Calculated properties

compound & system & method & remark & thermochemical threshold energy at 0 K [eV] \\
\hline
Br-atom loss on electron ionization of gaseous SiBr3 (products: SiBr2⁺ + Br + 2 e⁻) & - & CCSD(T)//ωB97X-D3(BJ) & not checked against measurements & 11.37 \\
dissociative attachment process e + InHFCl → F⁻ + InHCl in the gas phase & - & ωB97M-V//ωB97X-D3(BJ) & not checked against measurements & 1.47 \\
the gas-phase dissociative ionization e⁻ + InEt2(hmds) → InEt(hmds)⁺ + C2H5 + 2 e⁻ & hmds: bis(trimethylsilyl)amido & PBE0-D3(BJ)//ωB97X-D3(BJ) & not checked against measurements & 7.91 \\
Nb(SH)2⁺ + SH + 2e⁻ channel in electron ionization of gas-phase Nb(SH)3 & - & PBE0-D3(BJ)//ωB97X-D3(BJ) & not checked against measurements; the neutral has a lower form & 10.83 \\
gas-phase dissociative electron attachment e⁻ + Y(EtCp)3 → Y(EtCp)2 + EtCp⁻ & - & r2SCAN-D4//ωB97X-D3(BJ) & not checked against measurements & 2.24 \\
reaction Mo(NH2)2(g) + e⁻ → Mo(NH2)(g) + NH2⁻(g) & - & PBE0-D3(BJ)//ωB97X-D3(BJ) & not checked against measurements; a structure keeps a stray imaginary mode & 2.99 \\
the gas-phase dissociative electron attachment e⁻ + ClNO → NO⁻ + Cl & - & r2SCAN-D4//ωB97X-D3(BJ) & not checked against measurements & 1.61 \\
gas-phase negative ion formation via e⁻ + SiH2ClBr → SiH2Br⁻ + Cl & - & ωB97M-V//ωB97X-D3(BJ) & not checked against measurements & 2.65 \\
the gas-phase dissociative ionization e⁻ + C5F12 → n-C3F7 + C2F5⁺ + 2 e⁻ & parent molecule: perfluoropentane & ωB97M-V//ωB97X-D3(BJ) & - & 12.85 \\
gas-phase dissociative ionization e⁻ + Sn(OtBu)2 → Sn(OtBu)⁺ + OtBu + 2 e⁻ & - & ωB97M-V//ωB97X-D3(BJ) & not checked against measurements & 9.80 \\
gas-phase dissociative ionization e⁻ + W(CO)4(SMe2) → W(CO)4 + Me2S⁺ + 2 e⁻ & - & PBE0-D3(BJ)//ωB97X-D3(BJ) & not checked against measurements & 10.21 \\
gas-phase dissociative electron attachment e⁻ + GeMe(OH)2 → GeMe(OH) + OH⁻ & - & B2GP-PLYP-D3(BJ)//ωB97X-D3(BJ) & not checked against measurements & 1.02 \\